{"formula": "Cu₂HgSnS₄", "sg": "I-42m, no. 121", "xc": "r2SCAN", "formation energy [eV per atom]": -0.39}
{"formula": "ThAlSi₂", "sg": "P-3m1, no. 164", "xc": "r2SCAN", "formation energy [eV per atom]": -0.47}
{"formula": "RbTa₂AsS₂", "sg": "R-3m, no. 166", "case": "spin-unpolarized", "xc": "r2SCAN+rVV10", "formation energy [eV per atom]": -0.93}
{"formula": "YCuOSe", "sg": "R-3m, no. 166", "xc": "r2SCAN+rVV10", "formation energy [eV per atom]": -2.18}